Simulation summary

Within r²SCAN + one-dimensional multiphonon theory with HSE06 coupling, the copper-carbon pair (Cu_i–C_O) in quartz (silica) [P3221] (total magnetization (μB): 1 for q = 0, 0 for q = -1, metastable minimum for q = 0) (remark: one vibration describes it poorly; other routes probably dominate; such values missed their lab check badly, and real capture can be far faster) is found to have a direct NMP electron capture cross section, 300 K, charge state 0 of 3.9e-24 cm².

rutile TiO2 codoped with 1 In_Ti and 1 Ta_Ti per 16 f.u. (lowest-energy arrangement identified, zero stress, space group Cm (No. 8), axes of the ideal rutile cell with a ≤ b) was studied in PBEsol on r²SCAN+rVV10 geometries (remark: this method missed its lab check; the rutile cell can't hold a distortion that may lower it), where its ion-clamped dielectric constant in the a direction equals 6.97, its bb component of the electronic dielectric tensor equals 6.97 and its optical dielectric constant along the c axis equals 8.25.

Within ωB97M-V/SMD//B3LYP-D4, the first transition state in the aqueous cleavage of the Si-O bond of Si(OH)2-O in the ring Si(OH)2O(SiH2O)2 (a cluster model of strained SiO2) by water (helped by NH3) (3 further explicit waters, etchant at 1 mol/L, associative path; at this point: Si-O forms and H transfer) is found to have a Wiberg bond index (WBI) for the Si-O bond to the departing group of 0.66, a net atomic charge of the silicon centre from intrinsic atomic orbitals of 1.87 e, an IAO charge on the leaving O of -1.02 e and a Wiberg bond index (WBI) for the incipient Si–O bond of 0.34.

Within DFT-r2SCAN, substitutional Mg at the Σ5(210)[001] symmetric tilt grain boundary in fcc Cu (Mg at one atom per 0.14 nm² of GB, loading along the GB normal at 0 K, no Poisson relaxation, 30-site bicrystal cell, narrowest dimension 3.6 Å, GB separation 12 Å, strain from clean bicrystal length L_0, σ > 0 in tension) is found to have a normal stress at 18% strain of 13.1 GPa, a normal stress at 18.75% strain of 13.1 GPa and a normal stress at 19.5% strain of 13.1 GPa.